r2SCAN+rVV10 run on GeSb2Te4(0001) with a Bi2O2S(110) overlayer finished: ideal work of separation = 0.28 J/m², shortest film–substrate distance = 3.30 angstrom, interface dipole (ID) = -0.05 eV